Calculated properties

r2SCAN run on Ga4SnS7 in Pc finished: vibrational Helmholtz free energy at 50 K = 40 meV per atom, vibrational Helmholtz free energy at 100 K = 36 meV per atom, vibrational Helmholtz free energy at 200 K = 19 meV per atom, vibrational Helmholtz free energy at 298 K = -8 meV per atom, vibrational Helmholtz free energy at 600 K = -131 meV per atom, vibrational Helmholtz free energy at 1000 K = -352 meV per atom
r²SCAN+rVV10 run on BaMnBiF in P4/nmm finished: vibrational Helmholtz free energy at 50 K = 24 meV per atom, vibrational Helmholtz free energy at 100 K = 18 meV per atom, vibrational Helmholtz free energy at 200 K = -7 meV per atom, vibrational Helmholtz free energy at 298 K = -43 meV per atom, vibrational Helmholtz free energy at 600 K = -197 meV per atom, vibrational Helmholtz free energy at 1000 K = -461 meV per atom
r²SCAN+rVV10 run on Na2Al2TeS3 in C2 finished: vibrational Helmholtz free energy at 50 K = 40 meV per atom, vibrational Helmholtz free energy at 100 K = 36 meV per atom, vibrational Helmholtz free energy at 200 K = 18 meV per atom, vibrational Helmholtz free energy at 298 K = -10 meV per atom, vibrational Helmholtz free energy at 600 K = -135 meV per atom, vibrational Helmholtz free energy at 1000 K = -360 meV per atom
r²SCAN+U run on congolite (Fe3B7O13Cl) finished: vibrational Helmholtz free energy at 50 K = 114 meV per atom, vibrational Helmholtz free energy at 100 K = 113 meV per atom, vibrational Helmholtz free energy at 200 K = 108 meV per atom, vibrational Helmholtz free energy at 298 K = 99 meV per atom, vibrational Helmholtz free energy at 600 K = 43 meV per atom, vibrational Helmholtz free energy at 1000 K = -79 meV per atom
r²SCAN+rVV10 run on In3Te4 in R-3m finished: vibrational Helmholtz free energy at 50 K = 15 meV per atom, vibrational Helmholtz free energy at 100 K = 7 meV per atom, vibrational Helmholtz free energy at 200 K = -26 meV per atom, vibrational Helmholtz free energy at 298 K = -70 meV per atom, vibrational Helmholtz free energy at 600 K = -252 meV per atom, vibrational Helmholtz free energy at 1000 K = -552 meV per atom
r²SCAN+rVV10 run on Sr3PBr3 in I4132 finished: vibrational Helmholtz free energy at 50 K = 21 meV per atom, vibrational Helmholtz free energy at 100 K = 15 meV per atom, vibrational Helmholtz free energy at 200 K = -12 meV per atom, vibrational Helmholtz free energy at 298 K = -50 meV per atom, vibrational Helmholtz free energy at 600 K = -212 meV per atom, vibrational Helmholtz free energy at 1000 K = -485 meV per atom
r2SCAN run on Cu2ZnSiTe2S2 in Fmm2 finished: vibrational Helmholtz free energy at 50 K = 33 meV per atom, vibrational Helmholtz free energy at 100 K = 29 meV per atom, vibrational Helmholtz free energy at 200 K = 9 meV per atom, vibrational Helmholtz free energy at 298 K = -22 meV per atom, vibrational Helmholtz free energy at 600 K = -157 meV per atom, vibrational Helmholtz free energy at 1000 K = -396 meV per atom
r2SCAN run on Ca2Mg2As2O in I4/mmm finished: vibrational Helmholtz free energy at 50 K = 41 meV per atom, vibrational Helmholtz free energy at 100 K = 39 meV per atom, vibrational Helmholtz free energy at 200 K = 25 meV per atom, vibrational Helmholtz free energy at 298 K = 2 meV per atom, vibrational Helmholtz free energy at 600 K = -112 meV per atom, vibrational Helmholtz free energy at 1000 K = -321 meV per atom
r²SCAN+U+rVV10 run on RbMn2Cl5 in Cmcm finished: vibrational Helmholtz free energy at 50 K = 26 meV per atom, vibrational Helmholtz free energy at 100 K = 21 meV per atom, vibrational Helmholtz free energy at 200 K = -2 meV per atom, vibrational Helmholtz free energy at 298 K = -36 meV per atom, vibrational Helmholtz free energy at 600 K = -183 meV per atom, vibrational Helmholtz free energy at 1000 K = -438 meV per atom
r2SCAN run on LaIr2Si2 in I4/mmm finished: vibrational Helmholtz free energy at 50 K = 39 meV per atom, vibrational Helmholtz free energy at 100 K = 36 meV per atom, vibrational Helmholtz free energy at 200 K = 20 meV per atom, vibrational Helmholtz free energy at 298 K = -6 meV per atom, vibrational Helmholtz free energy at 600 K = -127 meV per atom, vibrational Helmholtz free energy at 1000 K = -347 meV per atom
r2SCAN run on Cu9SbAs2S12 in I-42m finished: vibrational Helmholtz free energy at 50 K = 35 meV per atom, vibrational Helmholtz free energy at 100 K = 31 meV per atom, vibrational Helmholtz free energy at 200 K = 14 meV per atom, vibrational Helmholtz free energy at 298 K = -15 meV per atom, vibrational Helmholtz free energy at 600 K = -143 meV per atom, vibrational Helmholtz free energy at 1000 K = -373 meV per atom
r²SCAN+U run on Co2(OH)3Br in C2/m finished: vibrational Helmholtz free energy at 50 K = 139 meV per atom, vibrational Helmholtz free energy at 100 K = 138 meV per atom, vibrational Helmholtz free energy at 200 K = 128 meV per atom, vibrational Helmholtz free energy at 298 K = 113 meV per atom, vibrational Helmholtz free energy at 600 K = 34 meV per atom, vibrational Helmholtz free energy at 1000 K = -120 meV per atom
r2SCAN run on CaLa2B10O19 in C2 finished: vibrational Helmholtz free energy at 50 K = 117 meV per atom, vibrational Helmholtz free energy at 100 K = 116 meV per atom, vibrational Helmholtz free energy at 200 K = 111 meV per atom, vibrational Helmholtz free energy at 298 K = 101 meV per atom, vibrational Helmholtz free energy at 600 K = 45 meV per atom, vibrational Helmholtz free energy at 1000 K = -77 meV per atom
r²SCAN+U run on Mg2MnHfO6 in R3 finished: vibrational Helmholtz free energy at 50 K = 73 meV per atom, vibrational Helmholtz free energy at 100 K = 72 meV per atom, vibrational Helmholtz free energy at 200 K = 66 meV per atom, vibrational Helmholtz free energy at 298 K = 53 meV per atom, vibrational Helmholtz free energy at 600 K = -22 meV per atom, vibrational Helmholtz free energy at 1000 K = -175 meV per atom
r²SCAN+rVV10 run on BSe in R-3m finished: vibrational Helmholtz free energy at 50 K = 76 meV per atom, vibrational Helmholtz free energy at 100 K = 74 meV per atom, vibrational Helmholtz free energy at 200 K = 66 meV per atom, vibrational Helmholtz free energy at 298 K = 50 meV per atom, vibrational Helmholtz free energy at 600 K = -32 meV per atom, vibrational Helmholtz free energy at 1000 K = -194 meV per atom
r2SCAN run on ZnAl2S4 in I-4 finished: vibrational Helmholtz free energy at 50 K = 50 meV per atom, vibrational Helmholtz free energy at 100 K = 47 meV per atom, vibrational Helmholtz free energy at 200 K = 35 meV per atom, vibrational Helmholtz free energy at 298 K = 14 meV per atom, vibrational Helmholtz free energy at 600 K = -90 meV per atom, vibrational Helmholtz free energy at 1000 K = -286 meV per atom
r²SCAN+rVV10 run on SnF4 in I4/mmm finished: vibrational Helmholtz free energy at 50 K = 54 meV per atom, vibrational Helmholtz free energy at 100 K = 52 meV per atom, vibrational Helmholtz free energy at 200 K = 39 meV per atom, vibrational Helmholtz free energy at 298 K = 17 meV per atom, vibrational Helmholtz free energy at 600 K = -87 meV per atom, vibrational Helmholtz free energy at 1000 K = -282 meV per atom
r2SCAN run on YCo2Si2 in I4/mmm finished: vibrational Helmholtz free energy at 50 K = 49 meV per atom, vibrational Helmholtz free energy at 100 K = 48 meV per atom, vibrational Helmholtz free energy at 200 K = 37 meV per atom, vibrational Helmholtz free energy at 298 K = 18 meV per atom, vibrational Helmholtz free energy at 600 K = -81 meV per atom, vibrational Helmholtz free energy at 1000 K = -271 meV per atom
r2SCAN run on AgCu3F7 in P-1 finished: vibrational Helmholtz free energy at 50 K = 44 meV per atom, vibrational Helmholtz free energy at 100 K = 41 meV per atom, vibrational Helmholtz free energy at 200 K = 25 meV per atom, vibrational Helmholtz free energy at 298 K = 1 meV per atom, vibrational Helmholtz free energy at 600 K = -116 meV per atom, vibrational Helmholtz free energy at 1000 K = -328 meV per atom
r2SCAN run on BaSrMgSi2O7 in P21 finished: vibrational Helmholtz free energy at 50 K = 79 meV per atom, vibrational Helmholtz free energy at 100 K = 77 meV per atom, vibrational Helmholtz free energy at 200 K = 67 meV per atom, vibrational Helmholtz free energy at 298 K = 51 meV per atom, vibrational Helmholtz free energy at 600 K = -32 meV per atom, vibrational Helmholtz free energy at 1000 K = -196 meV per atom
r²SCAN+rVV10 run on InAlTe3 in Cc finished: vibrational Helmholtz free energy at 50 K = 24 meV per atom, vibrational Helmholtz free energy at 100 K = 17 meV per atom, vibrational Helmholtz free energy at 200 K = -11 meV per atom, vibrational Helmholtz free energy at 298 K = -49 meV per atom, vibrational Helmholtz free energy at 600 K = -210 meV per atom, vibrational Helmholtz free energy at 1000 K = -484 meV per atom
r2SCAN run on rutile-type PdF2 finished: vibrational Helmholtz free energy at 50 K = 44 meV per atom, vibrational Helmholtz free energy at 100 K = 41 meV per atom, vibrational Helmholtz free energy at 200 K = 27 meV per atom, vibrational Helmholtz free energy at 298 K = 3 meV per atom, vibrational Helmholtz free energy at 600 K = -110 meV per atom, vibrational Helmholtz free energy at 1000 K = -318 meV per atom
r2SCAN run on Ag2Zn2TeO6 in C2/m finished: vibrational Helmholtz free energy at 50 K = 58 meV per atom, vibrational Helmholtz free energy at 100 K = 56 meV per atom, vibrational Helmholtz free energy at 200 K = 42 meV per atom, vibrational Helmholtz free energy at 298 K = 21 meV per atom, vibrational Helmholtz free energy at 600 K = -81 meV per atom, vibrational Helmholtz free energy at 1000 K = -272 meV per atom
r2SCAN run on Ba3ZnSb2O9 in P-3m1 finished: vibrational Helmholtz free energy at 50 K = 54 meV per atom, vibrational Helmholtz free energy at 100 K = 52 meV per atom, vibrational Helmholtz free energy at 200 K = 40 meV per atom, vibrational Helmholtz free energy at 298 K = 19 meV per atom, vibrational Helmholtz free energy at 600 K = -83 meV per atom, vibrational Helmholtz free energy at 1000 K = -274 meV per atom